PdNb2C [R-3m] by HSE06 → calculated band-gap energy 0.00 eV
aluminum arsenide [P42/mnm] by r2SCAN → calculated minimum direct band gap 1.994 eV [measured: AlAs (F-43m): smallest direct gap = 3.02 eV]
AuLi2As [P63/mmc] by r2SCAN+SOC → average DOS within approximately ±0.2 eV of the Fermi level 0.065 states/eV per atom
aluminum sulfide [Imm2] by PBEsol → atomic volume 21.3 Å^3/atom
PbGeSi6 [Cm] by r2SCAN (remark: doubtful: the gap is so narrow that the bands may be crossed or inverted) → calculated band-gap energy 0.14 eV
CuIrWMo [F222] by RPA@r2SCAN → mixing energy relative to W2IrCu and Mo2IrCu in the I4/mmm structure -7.146 meV atom⁻¹
Cd3BeTe2Se2 [Cmm2] by PBEsol+D3(BJ) → atomic volume 26.8 Å^3/atom
LaTiNiAs2 [I-4m2] by PBEsol → E_f -0.97 eV per atom
ScAlN2 [P4/nmm] by B1WC → calculated minimum direct band gap 1.264 eV
PbAs2S4 [R-3m] by LDA → E_f -0.29 eV per atom
SnIrHfLi [F-43m] by PET-OMAD-S (machine-learned potential) → wavenumber of the lowest-lying optical phonon at the Brillouin zone centre (negative if imaginary) 135.6 cm-1
SiGe [P-6m2] by HSE06 → atomic volume 21.3 Å^3/atom
Ti4N2PSe [P-6m2] by PBEsol → B_0 197 GPa
Al2InN3 [I-4m2], +3% [110] uniaxial strain, lateral dimensions fixed by DD-r2SCANH → calculated minimum direct band gap 3.191 eV
Ga7P5As2 [R3m] by PBE0+SOC → atomic volume 21.0 Å^3/atom
Ga3Al4P6Sb [R3m] by LDA → calculated band-gap energy 0.00 eV